DFT results

dissociation of adsorbed (CH3)2NNH2 into CH3N(CH2)NH2* and H* on Ru(0001) bearing 1.3 2,4-dimethylpentadienyl per nm², 1.59 nm² cell, dmpd: 2,4-dimethylpentadienyl / harmonic transition-state theory on rev-vdW-DF2 (remark: this method missed its lab check on clean surfaces' barriers; any barrier to entering the layer is left out; may be too fast, as any rise to the separated fragments isn't counted) / log10 of the reaction probability per collision from the gas (300 °C, if the layer doesn't block it): 0.0
the reaction Mo(PhMe)2* → Mo(cyclo[C(CH2)CHCHCHCHCH])(PhMe)* + H* on Mo(110) precovered with 9.1 H per nm², 1.75 nm² cell / harmonic transition-state theory on RPBE//rev-vdW-DF2 (remark: any barrier to entering the layer is left out; may be too fast, as any rise to the separated fragments isn't counted) / log10 of the reaction probability per collision from the gas (300 °C, if the layer doesn't block it): -9.8
reaction Rh(cod)(Cp)* → Rh(cyclo[CCH2CH2CHCHCH2CH2CH])(Cp)* + H* on Rh(211) precovered with 11.2 H per nm², 1.78 nm² cell, cod: 1,5-cyclooctadiene / harmonic transition-state theory on optB88-vdW//rev-vdW-DF2 (remark: the same calculation in rev-vdW-DF2 missed its lab check on clean surfaces' barriers; the barrier may be too high, as the path starts above the reactants' lowest state; may be too fast, as any rise to the separated fragments isn't counted) / log10 of the reaction probability per collision from the gas (300 °C, if the layer doesn't block it): 0.0
HCHO(ads) → HCO(ads) + H(ads) on Ir(111) with 1.9 nm⁻² of preadsorbed hexafluoroacetylacetonate, 1.61 nm² cell, hfac: hexafluoroacetylacetonate / harmonic transition-state theory on RPBE//rev-vdW-DF2 (remark: any barrier to entering the layer is left out; the saddle is mainly another motion than the bond's breaking) / log10 of the reaction probability per collision from the gas (300 °C, if the layer doesn't block it): -9.5
reaction Al(N(CH3)2)3* → Al(N(CH3)2)2* + N(CH3)2* on Al/Sc-terminated Al3Sc(111) precovered with 3.4 N(CH3)2 per nm², 2.03 nm² of surface per periodic cell / harmonic transition-state theory on r²SCAN+rVV10//rev-vdW-DF2 (remark: the same calculation in rev-vdW-DF2 missed its lab check on clean surfaces' barriers; the layer rearranges into a higher form than its reference, and a lower one may exist; any barrier to entering the layer is left out; may be too fast, as any rise to the separated fragments isn't counted) / log10 of the reaction probability per collision from the gas (300 °C, if the layer doesn't block it): -7.6
reaction Pt(CH3)3(Cp)* → Pt(CH2)(CH3)2(Cp)* + H* on Si-terminated PtSi(011) (axes b < a < c) precovered with 17.7 Pt per nm², 1.58 nm² of surface per periodic cell / harmonic transition-state theory on RPBE//rev-vdW-DF2 (remark: the barrier may be far too high, as the path may not begin at the reactant's lowest pose; may be too fast, as any rise to the separated fragments isn't counted) / log10 of the reaction probability per collision from the gas (300 °C): -10.5
the reaction AlH(CH3)2* → Al(CH3)2* + H* on Al/Ni-terminated NiAl(110) precovered with 2.4 (Cp) per nm², 1.64 nm² cell / harmonic transition-state theory on r²SCAN+rVV10//rev-vdW-DF2 (remark: the same calculation in rev-vdW-DF2 missed its lab check on clean surfaces' barriers; the layer rearranges into a higher form than its reference, and a lower one may exist; the search may have missed a lower arrangement of the layer; any barrier to entering the layer is left out) / log10 of the reaction probability per collision from the gas (300 °C, if the layer doesn't block it): 0.0
reaction SiH3CH3* → SiH2CH3* + H* on Si-terminated IrSi(011) (axes b < a < c) precovered with 4.4 PF3 per nm², 1.57 nm² of surface per periodic cell / harmonic transition-state theory on optB88-vdW//rev-vdW-DF2 (remark: the same calculation in rev-vdW-DF2 missed its lab check on clean surfaces' barriers; any barrier to entering the layer is left out) / log10 of the reaction probability per collision from the gas (300 °C, if the layer doesn't block it): -3.7
the reaction Co(CO)3(NO)* → Co(CO)3* + NO* on Co/Si-terminated CoSi(100) precovered with 20.5 Co per nm², 1.17 nm² cell / harmonic transition-state theory on r²SCAN+rVV10//rev-vdW-DF2 (remark: the same calculation in rev-vdW-DF2 missed its lab check on clean surfaces' barriers; the energy of spin polarization is rev-vdW-DF2's; the slab's lower magnetic state isn't used; may be too fast, as any rise to the separated fragments isn't counted) / log10 of the reaction probability per collision from the gas (300 °C): 0.0
elementary reaction MoI4* → MoI3* + I* on Si-terminated MoSi2(112) (tetragonal phase) at a preadsorbed Si coverage of 16.9 nm⁻², 1.24 nm² of surface per periodic cell / harmonic transition-state theory on r²SCAN+rVV10//rev-vdW-DF2 (remark: the same calculation in rev-vdW-DF2 missed its lab check on clean surfaces' barriers; the layer has a lower arrangement that the search missed; the surface itself rearranges; counts from the reactant's rearranged layer; may be too fast, as any rise to the separated fragments isn't counted) / log10 of the reaction probability per collision from the gas (300 °C): 0.0
reaction Al(N(CH3)2)3* → Al(N(CH3)2)2* + N(CH3)2* on Al-terminated θ-CuAl2(001) precovered with 15.9 Al per nm², 1.83 nm² of surface per periodic cell / harmonic transition-state theory on rev-vdW-DF2 (remark: this method missed its lab check on clean surfaces' barriers; the surface itself rearranges; may be too fast, as any rise to the separated fragments isn't counted) / log10 of the reaction probability per collision from the gas (300 °C): 0.0
reaction SiH3Cl* → SiH2Cl* + H* on Si-terminated TaSi2(10-12) precovered with 3.9 N(CH3)2 per nm², 1.53 nm² of surface per periodic cell / harmonic transition-state theory on optB88-vdW//rev-vdW-DF2 (remark: the same calculation in rev-vdW-DF2 missed its lab check on clean surfaces' barriers; the saddle has no imaginary mode on a rigid slab; the layer rearranges into a higher form than its reference, and a lower one may exist; any barrier to entering the layer is left out) / log10 of the reaction probability per collision from the gas (300 °C, if the layer doesn't block it): -3.1
reaction RuF5* → RuF4* + F* on Ru/Si-terminated CsCl-type RuSi(110) precovered with 6.2 Cl per nm², 0.97 nm² of surface per periodic cell / harmonic transition-state theory on r²SCAN+rVV10//rev-vdW-DF2 (remark: the same calculation in rev-vdW-DF2 missed its lab check on clean surfaces' barriers; the saddle has no imaginary mode on a rigid slab; the surface itself rearranges; the search may have missed a lower arrangement of the layer; may be too fast, as any rise to the separated fragments isn't counted) / log10 of the reaction probability per collision from the gas (300 °C, if the layer doesn't block it): 0.0
C2H2* → 2 CH* at the Al/Co-terminated CoAl(110) surface covered beforehand by 4.4 AlCl per square nanometre, 0.91 nm² of surface per periodic cell / harmonic transition-state theory on optB88-vdW//rev-vdW-DF2 (remark: the same calculation in rev-vdW-DF2 missed its lab check on clean surfaces' barriers; the barrier may be too high, as the path starts above the reactants' lowest state; any barrier to entering the layer is left out) / log10 of the reaction probability per collision from the gas (300 °C, if the layer doesn't block it): 0.0
reaction Ti(N(CH3)2)4* → Ti(N(CH3)2)3* + N(CH3)2* on Si-terminated C54-TiSi2(111) precovered with 5.5 I per nm², 1.82 nm² of surface per periodic cell / harmonic transition-state theory on r²SCAN+rVV10//rev-vdW-DF2 (remark: the same calculation in rev-vdW-DF2 missed its lab check on clean surfaces' barriers; the barrier may be too high, as the path starts above the reactants' lowest state; the layer rearranges into a higher form than its reference, and a lower one may exist; any barrier to entering the layer is left out; may be too fast, as any rise to the separated fragments isn't counted) / log10 of the reaction probability per collision from the gas (300 °C, if the layer doesn't block it): -4.7
the reaction SiHCl3* → SiCl3* + H* on Si-terminated tetragonal WSi2(112) precovered with 8.0 Cl per nm², 1.24 nm² cell / harmonic transition-state theory on optB88-vdW//rev-vdW-DF2 (remark: the same calculation in rev-vdW-DF2 missed its lab check on clean surfaces' barriers; the surface itself rearranges; counts from the reactant's rearranged layer; the top may be too high, as its layer is in a higher form than the reactant's; may include a further rebuilding of the surface; may be too fast, as any rise to the separated fragments isn't counted) / log10 of the reaction probability per collision from the gas (300 °C, if the layer doesn't block it): -27.2
reaction Al(CH3)2Cl* → Al(CH3)2* + Cl* on Al-terminated Al3Ti(110) precovered with 3.6 CH3CH(CH3)O per nm², 1.4 nm² of surface per periodic cell / harmonic transition-state theory on RPBE//rev-vdW-DF2 (remark: the saddle has no imaginary mode on a rigid slab; the layer rearranges into a higher form than its reference, and a lower one may exist; any barrier to entering the layer is left out; may be too fast, as any rise to the separated fragments isn't counted) / log10 of the reaction probability per collision from the gas (300 °C, if the layer doesn't block it): -19.1
the reaction SiH2I2* → SiH2I* + I* on Si-terminated NiSi2(111) precovered with 8.7 Cl per nm², 1.15 nm² cell / harmonic transition-state theory on rev-vdW-DF2 (remark: this method missed its lab check on clean surfaces' barriers; the barrier may be too high, as the path starts above the reactants' lowest state; the surface itself rearranges; the layer rearranges into a higher form than its reference, and a lower one may exist) / log10 of the reaction probability per collision from the gas (300 °C, if the layer doesn't block it): -23.6
Si3H8* → SiH3SiHSiH3* + H* on NiSi(111) (Ni/Si-terminated) with 1.3 nm⁻² of preadsorbed N,N'-diisopropylacetamidinate, 1.54 nm² cell, iPr-amd: N,N'-diisopropylacetamidinate / harmonic transition-state theory on optB88-vdW//rev-vdW-DF2 (remark: the same calculation in rev-vdW-DF2 missed its lab check on clean surfaces' barriers; a lower path, on which other bonds change too, may exist) / log10 of the reaction probability per collision from the gas (300 °C, if the layer doesn't block it): -3.9